First-principles data

GaO4Sb in No. 152; DFT-PBE; electron effective mass: 0.41 mₑ
Sn2SSe2Te in P3m1, at 4 GPa; r²SCAN+D3(BJ)-ATM+SOC; density of states within about 0.2 eV of the Fermi energy: 0.455 states/eV per atom